{"formula": "beta-Ga2O3", "sg": "C2/m", "case": "C on O's site next to interstitial Li, charge +1, on the O site with 3 Ga at 1.84 to 1.94 Å, atom: Li with 3 O at 1.75 to 1.87 Å and 4 Ga at 2.42 to 2.56 Å, part of the defect", "xc": "r²SCAN ΔSCF", "remark": "such values missed their lab check, which had only other elements", "Li 1s BE shift referenced to the lithium-on-gallium defect with charge -2 [eV]": 2.29, "initial-state contribution to the Li 1s core-level shift relative to substitutional Li on the Ga site in charge state -2 [eV]": 2.76, "final-state contribution to the Li 1s core-level shift relative to Li on the Ga site in charge state -2 [eV]": -0.47}
{"formula": "wurtzite GaN", "sg": "P6₃mc, No. 186", "case": "N vacancy next to Li on the Ga site, charge -1, atom: Li with 3 N at 1.95 Å, part of the defect", "xc": "r²SCAN ΔSCF", "remark": "such values missed their lab check, which had only other elements", "Li 1s BE shift referenced to the lithium-on-gallium defect with charge -2 [eV]": 0.96, "initial-state contribution to the Li 1s core-level shift relative to substitutional Li on the Ga site in charge state -2 [eV]": 0.99, "final-state contribution to the Li 1s core-level shift relative to Li on the Ga site in charge state -2 [eV]": -0.03}
{"formula": "alpha-quartz SiO₂", "case": "Li interstitial next to Ga on the Si site, charge 0, atom: Li with 4 O at 1.91 to 2.00 Å and 1 Si at 2.61 Å, part of the defect", "xc": "HSE06 ΔSCF on r²SCAN geometries", "remark": "such values missed their lab check, which had only other elements", "Li 1s core-level shift with respect to the lithium interstitial in the +1 charge state [eV]": -1.62}
{"formula": "monoclinic HfO2", "sg": "P21/c", "case": "Sn on Hf's site next to interstitial Li, charge +1, atom: Li with 5 O at 1.83 to 2.22 Å, 1 Sn at 2.41 Å and 1 Hf at 2.62 Å, part of the defect", "xc": "r²SCAN ΔSCF", "remark": "such values missed their lab check, which had only other elements", "Li 1s BE shift referenced to the lithium-on-hafnium defect with charge -3 [eV]": 1.20, "initial-state contribution to the Li 1s core-level shift relative to substitutional Li on the Hf site in charge state -3 [eV]": 1.86, "final-state contribution to the Li 1s core-level shift relative to Li on the Hf site in charge state -3 [eV]": -0.66}